Computed values

Mg2CdZnTe4 (Pm)
functional: SevenNet-l3i5 (machine-learned potential)
remark: without LO-TO splitting
top zone-centre optical mode: 240 1/cm

TlCu2InCl6 (R-3), -2.25% uniaxial strain along [11-20], other dimensions held
functional: GW (G0W0@r2SCAN)
theoretical direct band gap: 2.797 eV

AgPd (No. 59)
functional: PBEsol
Fermi-surface average of vF: 3.898 10⁵ m/s
shear modulus (VRH average): 53.34 GPa
Young's modulus E in the Hill approximation: 143.8 GPa
polycrystalline Poisson's ratio ν (Hill average): 0.348
longitudinal acoustic velocity (polycrystalline average): 4.468 km/s
polycrystalline transverse sound velocity: 2.156 km/s

SiV (No. 225)
functional: OFR2
atomic volume: 14.3 Å3/atom